Q: What does HSE06 (partly with r²SCAN force constants) + T-matrix give for the point defect Mo_Ga in monoclinic Ga2O3 (tetrahedral Ga site, charge +1, 2 unpaired electrons) (remark: not checked against measurements; the defect's scattering is probably a little low; a charged defect's resonance can depend on the cell's size; leaves out scattering by the defect's spin or reorientation)?
A: The minimum resonant phonon-scattering frequency, sharp or broad, from the phase shifts δ(ω) is 1.7 THz.

Task: estimate the HSE06 on r²SCAN geometries result for an In atom (bonded to 5 O; to 6 O without the defect; 2.59 Å from the defect) at an O vacancy (charge +2; the missing O was bonded to 2 In, 1 Ga and 1 Zn; nearest metals In at 1.9 Å, Ga at 2.0 Å, In at 2.6 Å, In at 2.9 Å and Zn at 3.2 Å) in amorphous In-Ga-Zn-O (In:Ga:Zn = 3:1:2) (remark: such values missed their lab check, which had only other elements; a learned potential made the glass; includes a lasting rearrangement of the glass).
Answer: C_Q(¹¹⁵In) -289 MHz

Task: estimate the rev-vdW-DF2 result for an ordered monolayer of the phosphonic acid C12H11O3P (R-PO(OH)2 → RPO3H* + ½ H2, R = biphenyl-4-yl) on pristine Ta(110) (remark: not checked against measurements; a small difference, which magnifies errors; at one density or more, a proton has passed between the heads, so the equation gives their average form).
Answer: reaction energy per additional molecule as coverage goes from 4.35 to 5.21 nm⁻² (negative if favourable) -0.8 eV

Task: estimate the r²SCAN+rVV10 result for a free-standing (-111) slab of monoclinic (P21/c) ZrO2 with 6 cation layers (with 2 H2O taken up on each face, doped with 1 Si for Zr per 44 Å² cell, dopants in the middle layers) (remark: not checked against measurements).
Answer: mean change on doping in the bond vectors of cation layer 1, counted from the surface, mean of both faces 0.06 Å, mean change on doping in the bond vectors of cation layer 2, counted from the surface, mean of both faces 0.11 Å and mean change on doping in the bond vectors of cation layer 3, counted from the surface, mean of both faces 0.30 Å

Task: estimate the r2SCAN result for interstitial Zr in amorphous Si3N4 (charge +1, Fermi level at mid-gap, mean over cells' lowest sites) (remark: not checked against measurements; a learned potential made the glass; the guest binds to a flaw of the glass in some cells; an electronic state is unsure).
Answer: solution energy relative to bulk Zr 0.11 eV and solution energy relative to a free Zr atom -5.56 eV

Task: estimate the PBEsol result for polar orthorhombic (Pca21) Hf0.5Zr0.5O2 with Gd on 12.5% of the cation sites and F on 6.25% of the anion sites (stress-free, one quasi-random Hf14Zr14Gd4O60F4 cell) (remark: not checked against measurements).
Answer: Hill-averaged bulk modulus 204 GPa and Hill-averaged shear modulus 97 GPa

Task: estimate the rev-vdW-DF2 result for (CH3)2NNH2* → N(CH3)2* + NH2* on (CH3)3CN/Mo(110) ((CH3)3CN precoverage = 2.9 nm⁻²) (1.75 nm² cell) (remark: this method missed its lab check on clean surfaces' barriers; any barrier to entering the layer is left out).
Answer: apparent activation energy relative to the gas-phase reactant -0.16 eV

Task: estimate the r²SCAN+rVV10 result for a free-standing (010) slab of monoclinic (P21/c) ZrO2 with 6 cation layers (with 2 H2O taken up on each face per 27 Å² cell) (remark: not checked against measurements).
Answer: bond length averaged over cation layer 1 as counted from each of the two surfaces 2.145 Å, bond length averaged over cation layer 2 as counted from each of the two surfaces 2.146 Å and bond length averaged over cation layer 3 as counted from each of the two surfaces 2.144 Å

Task: estimate the binary-encounter-Bethe (BEB) theory on Hartree-Fock orbitals with an ωB97M-V threshold result for gaseous SiMe3(O2CH) (name: (formato)trimethylsilane) (remark: not checked against measurements).
Answer: total electron-impact ionization cross section Q_ion(12 eV) 0.131 Å²

Task: estimate the TASK on r²SCAN geometries result for ZnO (P63mc) with Cd on 1.39% of the Zn sites (5.9×10²⁰ cm⁻³) (periodic array of neutral dopants, at the undoped r2SCAN lattice, no spin-orbit coupling) (remark: not checked against measurements).
Answer: doping-induced valence band edge shift (aligned at the host cores) 0.010 eV, band-unfolding weight of the VBM state 99 %, proportion of the VBM wavefunction residing on Cd 0.3 %, shift of the conduction band minimum on doping, referenced to the host atomic cores -0.017 eV, spectral weight retained by the conduction band edge 100 % and Cd character at the bottom of the conduction band 2.0 %

Q: What does binary-encounter-Bethe (BEB) theory on G0W0 levels//ωB97X-D3(BJ) give for gaseous OsOCl4 (name: tetrachlorooxoosmium) (remark: not checked against measurements)?
A: The peak electron-impact TICS is 19.9 Å² and the electron energy E_max at peak ionization cross section is 73 eV.

Q: What does r²SCAN+rVV10 give for the reaction W-O + H2S → W-SH + H-O of one molecule with one W-O bond in WO3 in the amorphous state (at one 1.7 Å bond picked for a low transition state, with the attacked W bonded to 4 O, and the leaving O to 1 W, before the molecule comes) (remark: a learned potential made the glass; its cells are open ones, with large voids)?
A: The atoms-in-molecules (AIM) charge on the W undergoing attack is 2.91 e and the QTAIM charge of the leaving O atom is -0.82 e.

Q: What does r2SCAN give for Ge_Ta substitutional defect in amorphous Ta50C25N25 (mean over sites) (remark: a learned potential made the glass)?
A: The net Bader charge of Ge is 0.02 e, the Ge Bader volume is 16.5 Å³, the local magnetic moment of Ge is 0 μB and the separation of the germanium atom from its closest neighbor is 2.06 Å.

Q: What does r²SCAN on HSE06 geometries give for Tc on Al's site in α-Al2O3 (space group R-3c) (charge -1, spin 1/2, about C3 symmetry, nucleus: O with 3 Al at 1.79 to 1.92 Å and 1 Tc at 2.07 Å, 2.07 Å from the atom with the most spin, mean of 3 alike) (remark: in a test radical the isotropic part was over 25% off the all-electron value)?
A: The ¹⁷O isotropic hyperfine coupling constant is -5.60 MHz and the electron–nuclear dipolar coupling constant T for ¹⁷O (A∥ = A_iso + 2T) is -3.58 MHz.

Q: What does HSE06 on r²SCAN geometries give for an H atom (of a hydroxyl; nearest O at 0.997 and 1.67 Å; its O has Ga at 1.91 Å (which has 4 O), Ga at 1.94 Å (5 O)) at interstitial H (charge +1; as a hydroxyl; nearest metals Ga at 2.4 Å, Ga at 2.5 Å, Ga at 2.5 Å, Zn at 2.6 Å and In at 3.1 Å) in amorphous In-Ga-Zn oxide (In:Ga:Zn = 1:3:2) (remark: such values missed their lab check, which had only other elements; a learned potential made the glass)?
A: The C_Q (e²qQ/h) of ²H is 0.197 MHz and the asymmetry parameter η of the electric field gradient tensor is 0.07.

Task: estimate the harmonic transition-state theory on rev-vdW-DF2 result for the reaction Co(tmeda)(CH3)Cl* → Co(tmeda)Cl* + CH3* on Co(0001) (tmeda: tetramethylethylenediamine) (remark: this method missed its lab check on barriers; a pose with a barely broken bond is lower; only an estimate, as no saddle converged).
Answer: log10 of the reverse rate constant in s⁻¹ at 300 °C, per site at unit coverages 2.3

Task: estimate the PBEsol on HSE06 geometries result for the point defect Ag_Sn in tetragonal rutile SnO2 (charge 0, spin 1/2, about C2h symmetry, nucleus: Sn with 6 O at 2.06 to 2.07 Å, 5.73 Å from the atom with the most spin, mean of 4 alike) (remark: the isotropic part lacks core polarization).
Answer: Fermi contact term of the ¹¹⁹Sn hyperfine interaction 8.26 MHz and anisotropic part (A∥ − a)/2 of the ¹¹⁹Sn hyperfine interaction -0.12 MHz

Q: What does LAK on r²SCAN geometries give for an O atom (of a hydroxyl; neighbours Ga at 1.92 Å (which has 4 O), Ga at 2.17 Å (5 O); H at 0.974 Å; 0.97 Å from the defect) at interstitial H (charge -1; as a hydroxyl; nearest metals Ga at 2.5 Å, Ga at 2.8 Å, Ga at 2.8 Å, Ga at 2.8 Å and Zn at 3.2 Å) in amorphous gallium-zinc oxide (5:1 Ga:Zn) (remark: such values missed their lab check; a learned potential made the glass; metals trap two of the electrons)?
A: The C_Q (e²qQ/h) of ¹⁷O is 7.10 MHz and the asymmetry parameter η of the electric field gradient tensor is 0.81.

Task: estimate the RPBE on r²SCAN geometries result for the recoil ejection of Ga from the surface of GaAs(100)-(2×2), ending in As-S pairs (kick along the outward normal to the Ga atom, which has 3 Ga-As and 1 Ga-S bonds to the surface and lies 1.50 Å below the highest atom, 1.28 nm² cell at 0 K) (remark: not checked against measurements).
Answer: energy required to fully detach neutral Ga without re-optimisation of any atomic positions 5.38 eV

Task: estimate the TASK result for an interstitial O atom near the interface of SiO2 with GaN(1-100) (0.7 Å into the amorphous SiO2 from interface 1, bonded to 2 Ga + 1 Si at charge +2, bonded to 1 Ga + 1 Si at charge -2) (remark: one site in one model; shallow levels aren't counted; includes a wider rearrangement of the stack; the defect moves or rebonds away from this site).
Answer: q(EF = E_VBM), GaN 2 e and q(EF = E_CBM), GaN -2 e

Task: estimate the r²SCAN+rVV10 result for the band of the symmetric Si-Cl stretch of Cl bonded to Si (the 2nd highest in wavenumber of 3 such; one mode per cell) at the reacting site before the step O-Si(SiCl3)Cl2* + H2O → O-Si(SiCl3)Cl(OH)* + HCl (earlier: Si2Cl6 binds at O-H and loses Cl as HCl; SiCl3 = trichlorosilyl) on amorphous InGaZnO4 with a surface OH density of 6.9 nm⁻² (1.2 nm² cell) (remark: such values missed their lab check in r2SCAN+rVV10; one small patch, and a learned potential made the glass).
Answer: harm. freq. 454 cm-1 and harmonic frequency ω of the deuterated analog (D for H) 453 cm-1

Task: estimate the HSE06 on r²SCAN geometries result for interstitial Rh in amorphous Na2Si2O5 (charge +1, Fermi level at mid-gap, mean over cells' lowest sites) (remark: not checked against measurements; a learned potential made the glass).
Answer: solution energy relative to a free Rh atom -2.83 eV

Task: estimate the r²SCAN-D4//ωB97X-D3(BJ) result for the gas-phase dissociation Ge(Me-amd)2 → Ge(Me-amd) + Me-amd (Me-amd: N,N'-dimethylacetamidinato) (remark: not checked against measurements).
Answer: bond dissociation energy at 0 K 2.84 eV

Q: What does RPBE//r²SCAN+rVV10 give for the reaction Sn(NMe2)4 → Sn(NMe2)3* + NMe2* (dissociative adsorption) on anatase TiO2(101), bare (1.16 nm² cell) (remark: not checked against measurements)?
A: The E_ads before reaction (negative = bound) is 1.32 eV, the ΔE from reactants at infinite separation to product is 0.85 eV and the E_product − E_separated reactants at the lowest-energy site found is 0.49 eV.